Computed values

Calculations on W on In's site next to interstitial O in bixbyite In2O3 (Ia-3) (charge +1, on the In site with 6 O at 2.13 to 2.23 Å) with r²SCAN yield a q_Bader(O) for one atom 4.0 Å from the defect center of -1.28 e.
Calculations on one Cl2 molecule on free-standing graphene with a six-atom hole (one ring) whose 6 rim atoms each carry one H (in its physisorption well) with r²SCAN+rVV10 (remark: the molecule can also react with the sheet) yield a Cl-Cl bond length in the molecule of 2.012 Å, a maximum atomic displacement Δr_max within the membrane of 0.40 Å and a total spin magnetic moment of 0.00 μ_B.